Computed values

According to B3LYP-D4/C-PCM, the fourth transition state in the aqueous cleavage of the Si-O bond of Si(OH)3-OGe(OH)3 (a cluster model of SiGe's oxide) by water (3 further explicit waters, in pure water, associative path; at this point: Si-O breaks) has a Si-O distance (bond to the leaving group) of 2.314 Å and a magnitude of the imaginary frequency of 135 cm-1.